| Formula | System | Method | Remark | Result |
|---|---|---|---|---|
| amorphous In-Ga-Zn oxide (In:Ga:Zn = 3:2:1) | O atom (bonded to 2 Ga; 2.80 Å from the defect) at an O vacancy holding two H (charge 0; as two H on metals; the missing O was bonded to 2 In, 1 Ga and 1 Zn; nearest metals Zn at 1.9 Å, Ga at 2.1 Å, In at 2.5 Å, In at 3.1 Å and In at 3.6 Å) | r2SCAN | not checked against measurements; a learned potential made the glass; with the core hole its sign may differ | initial-state ΔBE(O 1s) vs. the O mean in the defect-free film -0.23 eV; initial-state O 1s core-level shift (CLS) from the same atom's binding energy in the pristine structure -0.22 eV |
| atomic C on the Ru(10-10) surface | 1.4 C atoms/nm², most stable site | RPBE on rescaled rev-vdW-DF2 geometries | the same calculation in rev-vdW-DF2 missed its lab check on pure metals | reaction energy ΔE for CH4(g) + * → C* + 2 H2(g) (negative if exothermic) 1.78 eV |
| bare TiN(100) surface | reaction SiMe(NMe2)3 → C7H20N3Si* + H* (by C-H scission, on the surface's metal atoms; SiMe(NMe2)3 = tris(dimethylamino)(methyl)silane), slab cell with a surface area of 1.16 nm² | rev-vdW-DF2//r²SCAN+rVV10 | not checked against measurements | ΔE_rxn (separated reactants → adsorbed products) -0.41 eV |
| non-crystalline InGaZnO4 formed by cooling at 3 kelvin per picosecond | Zn atom (bonded to 3 O and 1 H; to 4 O without the defect; 1.76 Å from the defect) at an O vacancy holding one H (charge +1; as H on metal; the missing O was bonded to 2 In, 1 Ga and 1 Zn; nearest metals Ga at 1.6 Å, Zn at 2.0 Å, In at 2.2 Å, In at 2.6 Å and Zn at 3.3 Å) | LAK on r²SCAN geometries | such values missed their lab check; a learned potential made the glass | C_Q (e²qQ/h) of ⁶⁷Zn -29.9 MHz |